O-vacancy defect near the interface of an amorphous SiO₂ film on amorphous InGaZnO₄ (model #2), in the amorphous SiO₂, 0.5 Å away from interface 2 by DFT (r2SCAN) (remark: one site in one model; one charge is only metastable; includes a wider rearrangement of the stack; the same calculation in HSE06 missed its lab check) → +2/+1 CTL referenced to the VBM of amorphous InGaZnO₄ 2.24 eV, +2/0 CTL referenced to the VBM of amorphous InGaZnO₄ 1.76 eV